Compound; Symmetry; System; Functional; Remark; Result
tetragonal MoWN; I41md, tetragonal; -; PBEsol+SOC; -; electronic density of states near the Fermi level (within about 0.2 eV) 0.630 states/eV per atom
cubic elemental ruthenium(311); Fm-3m, cubic; 9.2 Å slab; optB88-vdW; -; electronic density of states near the Fermi level (within about 0.2 eV) 1.425 states/eV per atom
rhombohedral Al2Li3; R-3m, rhombohedral; -; DFT (r2SCAN); -; electronic density of states near the Fermi level (within about 0.2 eV) 0.185 states/eV per atom
ZrVSe2Te2; Pm; sheet, 2 layers; DFT (r2SCAN); -; "electronic density of states near the Fermi level (within about 0.2 eV) 0.340 states/eV per atom; spin polarization P close to the Fermi level 49.37 %; largest single-site spin moment (m_max) 1.682 Bohr magnetons"
B2 RuSc(110); Pm-3m, cubic; 13.4 Å slab; LDA (VWN); -; electronic density of states near the Fermi level (within about 0.2 eV) 0.832 states/eV per atom
orthorhombic ordered W0.5Mo0.5Si2(010); Cmmm, orthorhombic; 3.9 Å slab; AM05; -; electronic density of states near the Fermi level (within about 0.2 eV) 1.108 states/eV per atom
orthorhombic cobalt monophosphide(001); -; 13.7 Å slab; revPBE; -; electronic density of states near the Fermi level (within about 0.2 eV) 0.428 states/eV per atom
tetragonal potassium tetrafluoropalladate(II); I4/mmm, tetragonal; (001) surface plane, 19.2 Å slab; revPBE; doubtful; electronic density of states near the Fermi level (within about 0.2 eV) 0.267 states/eV per atom